Rh<sub>2</sub>AgSc<sub>3</sub>Ge<sub>3</sub> (space group Amm2) by SevenNet-l3i5 (machine-learned potential) → Θ<sub>D</sub> (elastic) 304.4 K